Calculated properties

r2SCAN-D4//ωB97X-D3(BJ) predicts that gaseous FeCpEt(CO) (name: carbonyl(cyclopentadienyl)(ethyl)iron) (remark: not checked against measurements; a ground state's spin is unsure) has a vertical ionization energy of 6.90 eV and an adiabatic ionization energy of 6.80 eV.
r2SCAN-D4//ωB97X-D3(BJ) gives gaseous Mn(CO)5 (name: pentacarbonylmanganese) (remark: not checked against measurements) a vertical ionization energy of 8.04 eV.